{"formula": "hafnia (HfO₂)", "sg": "Pca2₁, orthorhombic", "case": "N_O-Sr_Hf pair, charge -1, at a 3-fold site of O, C1 symmetry, atom: the defect's N, with 1 O, 3 Hf and 1 Sr as neighbours", "xc": "r2SCAN", "single-atom (Einstein) wavenumber (stiffest axis, with all other atoms held) [cm-1]": 716, "single-atom (Einstein) wavenumber (middle axis, with all other atoms held) [cm-1]": 608, "single-atom (Einstein) wavenumber (softest axis, with all other atoms held) [cm-1]": 350}
{"formula": "α-tin monoxide", "sg": "P4/nmm, tetragonal", "case": "F_O-N_O pair, charge 0, C2 symmetry, atom: the defect's N, with 4 Sn as neighbours", "xc": "r2SCAN", "single-atom (Einstein) wavenumber (stiffest axis, with all other atoms held) [cm-1]": 537, "single-atom (Einstein) wavenumber (middle axis, with all other atoms held) [cm-1]": 492, "single-atom (Einstein) wavenumber (softest axis, with all other atoms held) [cm-1]": 443}
{"formula": "beta-gallium(III) oxide", "case": "Be_Ga-Ti_Ga pair, charge 0, at a 4-fold site of Ga and a 6-fold site of Ga, C1 symmetry, atom: the defect's Be, with 4 O as neighbours", "xc": "r2SCAN", "single-atom (Einstein) wavenumber (stiffest axis, with all other atoms held) [cm-1]": 726, "single-atom (Einstein) wavenumber (middle axis, with all other atoms held) [cm-1]": 604, "single-atom (Einstein) wavenumber (softest axis, with all other atoms held) [cm-1]": 401}
{"formula": "hexagonal lanthana", "case": "Oᵢ-Oᵢ pair, charge -2, at a 6-fold site of O, C1 symmetry, atom: the defect's O nearest to O, with 1 O and 4 La as neighbours", "xc": "r2SCAN", "single-atom (Einstein) wavenumber (stiffest axis, with all other atoms held) [cm-1]": 674, "single-atom (Einstein) wavenumber (middle axis, with all other atoms held) [cm-1]": 345, "single-atom (Einstein) wavenumber (softest axis, with all other atoms held) [cm-1]": 293}
{"formula": "alpha-aluminum oxide", "case": "N_O-N_O pair, charge +1, C1 symmetry, atom: one of the defect's two N, with 1 N and 3 Al as neighbours", "xc": "r2SCAN", "single-atom (Einstein) wavenumber (stiffest axis, with all other atoms held) [cm-1]": 732, "single-atom (Einstein) wavenumber (middle axis, with all other atoms held) [cm-1]": 636, "single-atom (Einstein) wavenumber (softest axis, with all other atoms held) [cm-1]": 595}
{"formula": "4H-silicon carbide", "case": "Ga_Si-S_C pair, 4H polytype, charge 0, Cs symmetry, atom: the defect's S, with 3 Si and 1 Ga as neighbours", "xc": "r2SCAN", "single-atom (Einstein) wavenumber (stiffest axis, with all other atoms held) [cm-1]": 424, "single-atom (Einstein) wavenumber (middle axis, with all other atoms held) [cm-1]": 407, "single-atom (Einstein) wavenumber (softest axis, with all other atoms held) [cm-1]": 369}
{"formula": "HfZrO4", "sg": "Pc", "case": "Si on Hf's site next to Ta on Hf's site, polar orthorhombic phase, Hf and Zr in alternate (001) planes, charge -1, C1 symmetry, atom: the defect's Si, with 3 O as neighbours", "xc": "HSE06 at r2SCAN's lattice", "single-atom (Einstein) wavenumber (stiffest axis, with all other atoms held) [cm-1]": 442}
{"formula": "α-quartz SiO2", "sg": "P3221", "case": "Al on Si's site next to interstitial K, charge 0, C1 symmetry, atom: the defect's Al, with 4 O as neighbours", "xc": "r2SCAN", "single-atom (Einstein) wavenumber (stiffest axis, with all other atoms held) [cm-1]": 648, "single-atom (Einstein) wavenumber (middle axis, with all other atoms held) [cm-1]": 530, "single-atom (Einstein) wavenumber (softest axis, with all other atoms held) [cm-1]": 484}
{"formula": "2H-tungsten diselenide", "case": "O_Se-v_W pair, 2H polytype, at the measured lattice, charge -3, Cs symmetry, atom: the defect's O, with 2 W as neighbours", "xc": "r2SCAN", "single-atom (Einstein) wavenumber (stiffest axis, with all other atoms held) [cm-1]": 586, "single-atom (Einstein) wavenumber (middle axis, with all other atoms held) [cm-1]": 458, "single-atom (Einstein) wavenumber (softest axis, with all other atoms held) [cm-1]": 311}
{"formula": "carbon (C)", "sg": "Fd3̄m, cubic", "case": "Mg_C-N_C pair, charge -1, C3v symmetry, atom: the defect's N, with 3 C and 1 Mg as neighbours", "xc": "HSE06 at r2SCAN's lattice", "single-atom (Einstein) wavenumber (stiffest axis, with all other atoms held) [cm-1]": 950}
{"formula": "diamond cubic Si", "sg": "Fd-3m", "case": "S on Si's site next to Se on Si's site, charge 0, C3v symmetry, atom: the defect's S, with 3 Si as neighbours", "xc": "HSE06 at r2SCAN's lattice", "single-atom (Einstein) wavenumber (stiffest axis, with all other atoms held, 64-site cell, one k-point) [cm-1]": 290}